Simulation summary

Calculations on Pd4PtNiMg6 (I4/mmm, No. 139) with DFT-PBEsol yield a cell volume per atom of 15.2 Å³/atom.
Calculations on Al3Ga2InP6 (Pmm2, No. 25) with GFN1-xTB (tight binding) yield a Debye temperature Θ_D from the average sound velocity of 388.4 K.